Crystal & Case & Theory & Remark & Result \\
\hline
adlayer of atomic Si on Si-terminated hexagonal MoSi2(10-11) & simulation cell of 1.07 nm² in the surface plane & optB88-vdW//rev-vdW-DF2 & not checked against measurements; lies above a mixture of thinner and denser layers in rev-vdW-DF2 & ΔE$_f$ per adsorbate at 13.1 nm^-2 vs. SiH$_4$(g) and H$_2$(g), mean 0.06 eV \\
Si-terminated TiSi(210) (unit cell with b < c < a) with an adsorbed layer of CHC & simulation cell of 0.97 nm² in the surface plane & rev-vdW-DF2 & not checked against measurements; the surface itself rearranges; at best metastable in rev-vdW-DF2; lies above a mixture of thinner and denser layers in rev-vdW-DF2 & ΔE$_f$ per adsorbate at 8.2 nm^-2 vs. CH$_4$(g) and H$_2$(g), mean 3.37 eV \\
adlayer of atomic Ti on Si/Ti-terminated C54-TiSi2(131) (axes a < b < c) & simulation cell of 1.11 nm² in the surface plane & RPBE//rev-vdW-DF2 & not checked against measurements & average formation energy per adsorbate at a coverage of 0.9 nm⁻², relative to bulk Ti 0.27 eV \\
HCOO* on Ru(0001) & simulation cell of 1.02 nm² in the surface plane & r²SCAN+rVV10//rev-vdW-DF2 & a forced packing, past saturation & mean energy of formation per adspecies at a surface density of 11.8 nm⁻², relative to H$_2$O(g), CH$_4$(g) and H$_2$(g) 1.92 eV \\
Cl overlayer of adatoms on Si-terminated NiSi$_2$(111) & simulation cell of 1.15 nm² in the surface plane & RPBE//rev-vdW-DF2 & not checked against measurements & average formation energy per adsorbed species at 0.9 per square nanometre, relative to Cl$_2$ in the gas phase -1.92 eV; average formation energy per adsorbed species at 3.5 per square nanometre, relative to Cl$_2$ in the gas phase -1.86 eV; average formation energy per adsorbed species at 5.2 per square nanometre, relative to Cl$_2$ in the gas phase -1.76 eV; average formation energy per adsorbed species at 7.8 per square nanometre, relative to Cl$_2$ in the gas phase -1.69 eV \\
adlayer of atomic N on N-terminated ε-TaN(10-11) & simulation cell of 1.12 nm² in the surface plane & r²SCAN+rVV10//rev-vdW-DF2 & not checked against measurements; the surface itself rearranges; lies above a mixture of thinner and denser layers in rev-vdW-DF2 & average formation energy per adsorbed species at 8.0 per square nanometre, relative to N$_2$ in the gas phase -0.30 eV; average formation energy per adsorbed species at 8.9 per square nanometre, relative to N$_2$ in the gas phase -0.19 eV \\
H-adsorbed RhSi(011) (MnP-type, Si-terminated, axes b < a < c) & simulation cell of 1.58 nm² in the surface plane & optB88-vdW//rev-vdW-DF2 & not checked against measurements; lies above a mixture of thinner and denser layers in rev-vdW-DF2 & average formation energy per adsorbed species at 2.5 per square nanometre, relative to H$_2$ in the gas phase -0.29 eV; average formation energy per adsorbed species at 5.1 per square nanometre, relative to H$_2$ in the gas phase -0.30 eV \\
adlayer of PtCp on Pt(111) & simulation cell of 1.29 nm² in the surface plane & r²SCAN+rVV10//rev-vdW-DF2 & not checked against measurements & average formation energy per adsorbate with respect to solid Pt, CH$_4$ gas and H$_2$ gas, 0.8 adsorbates/nm² 5.57 eV; average formation energy per adsorbate with respect to solid Pt, CH$_4$ gas and H$_2$ gas, 3.1 adsorbates/nm² 5.48 eV; average formation energy per adsorbate with respect to solid Pt, CH$_4$ gas and H$_2$ gas, 5.4 adsorbates/nm² 6.64 eV \\
HCOO* on Ir(211) & simulation cell of 1.09 nm² in the surface plane & r²SCAN+rVV10//rev-vdW-DF2 & lies above a mixture of thinner and denser layers in rev-vdW-DF2 & mean energy of formation per adspecies at a surface density of 6.4 nm⁻², relative to H$_2$O(g), CH$_4$(g) and H$_2$(g) 1.04 eV \\
overlayer of CH$_3$O on Al-terminated Al$_3$Ta(110) & simulation cell of 1.4 nm² in the surface plane & RPBE//rev-vdW-DF2 & not checked against measurements; the surface itself rearranges; may be far too high, as forms that rebuild the surface were set aside & mean energy of formation per adspecies at a surface density of 11.5 nm⁻², relative to CH$_4$(g), H$_2$O(g) and H$_2$(g) 0.96 eV; mean energy of formation per adspecies at a surface density of 12.9 nm⁻², relative to CH$_4$(g), H$_2$O(g) and H$_2$(g) 1.16 eV \\
an adlayer of CHC on Si-terminated Mo3Si(110) & 1.35 nm² cell & optB88-vdW//rev-vdW-DF2 & not checked against measurements; the surface itself rearranges; at best metastable in rev-vdW-DF2; a forced packing, past saturation & ΔE$_f$ per adsorbate at 12.6 nm^-2 vs. CH$_4$(g) and H$_2$(g), mean 3.59 eV; ΔE$_f$ per adsorbate at 13.3 nm^-2 vs. CH$_4$(g) and H$_2$(g), mean 4.06 eV \\
N adlayer on PtSi(011) with Si termination, indexed with b < a < c & simulation cell of 1.58 nm² in the surface plane & r²SCAN+rVV10//rev-vdW-DF2 & not checked against measurements; the surface itself rearranges; may be far too high, as forms that rebuild the surface were set aside & average formation energy per adsorbed species at 0.6 per square nanometre, relative to N$_2$ in the gas phase 0.57 eV \\
an adlayer of atomic Cl on Al/Rh-terminated RhAl(110) & 1.01 nm² cell & RPBE//rev-vdW-DF2 & not checked against measurements & average formation energy per adsorbed species at 1.0 per square nanometre, relative to Cl$_2$ in the gas phase -1.71 eV; average formation energy per adsorbed species at 3.0 per square nanometre, relative to Cl$_2$ in the gas phase -1.72 eV; average formation energy per adsorbed species at 4.0 per square nanometre, relative to Cl$_2$ in the gas phase -1.74 eV; average formation energy per adsorbed species at 5.9 per square nanometre, relative to Cl$_2$ in the gas phase -1.65 eV; average formation energy per adsorbed species at 6.9 per square nanometre, relative to Cl$_2$ in the gas phase -1.54 eV; average formation energy per adsorbed species at 7.9 per square nanometre, relative to Cl$_2$ in the gas phase -1.51 eV \\
adlayer of acac on Rh(211) & 1.07 nm² cell, acac: acetylacetonate & optB88-vdW//rev-vdW-DF2 & not checked against measurements & mean energy of formation per adspecies at a surface density of 0.9 nm⁻², relative to CH$_4$(g), H$_2$O(g) and H$_2$(g) 3.45 eV; mean energy of formation per adspecies at a surface density of 1.9 nm⁻², relative to CH$_4$(g), H$_2$O(g) and H$_2$(g) 3.50 eV; mean energy of formation per adspecies at a surface density of 2.8 nm⁻², relative to CH$_4$(g), H$_2$O(g) and H$_2$(g) 3.67 eV; mean energy of formation per adspecies at a surface density of 3.7 nm⁻², relative to CH$_4$(g), H$_2$O(g) and H$_2$(g) 4.22 eV; mean energy of formation per adspecies at a surface density of 4.7 nm⁻², relative to CH$_4$(g), H$_2$O(g) and H$_2$(g) 4.54 eV \\
adlayer of RuCp on Ru/Si-terminated CsCl-type RuSi(110) & simulation cell of 1.7 nm² in the surface plane & optB88-vdW//rev-vdW-DF2 & not checked against measurements & average formation energy per adsorbate with respect to solid Ru, CH$_4$ gas and H$_2$ gas, 0.6 adsorbates/nm² 5.28 eV; average formation energy per adsorbate with respect to solid Ru, CH$_4$ gas and H$_2$ gas, 1.2 adsorbates/nm² 5.30 eV; average formation energy per adsorbate with respect to solid Ru, CH$_4$ gas and H$_2$ gas, 1.8 adsorbates/nm² 5.30 eV; average formation energy per adsorbate with respect to solid Ru, CH$_4$ gas and H$_2$ gas, 2.4 adsorbates/nm² 5.37 eV; average formation energy per adsorbate with respect to solid Ru, CH$_4$ gas and H$_2$ gas, 2.9 adsorbates/nm² 5.44 eV; average formation energy per adsorbate with respect to solid Ru, CH$_4$ gas and H$_2$ gas, 3.5 adsorbates/nm² 5.55 eV \\
adlayer of OH on Si-terminated IrSi(011) (axes b < a < c) & simulation cell of 1.57 nm² in the surface plane & RPBE//rev-vdW-DF2 & not checked against measurements; the surface itself rearranges & ΔE$_f$ per adsorbate at 10.2 nm^-2 vs. H$_2$O(g) and H$_2$(g), mean -0.32 eV \\